Simulation summary

With PBE, we obtain for a freestanding sheet of CGT (-1.2% biaxial strain in its plane) a VBM depth below vacuum of 4.67 eV.

With PBE, we obtain for RuNi6Al (P4/mmm) (+1.6% uniaxial strain along [110]) a cell volume per atom of 11.6 Å^3/atom.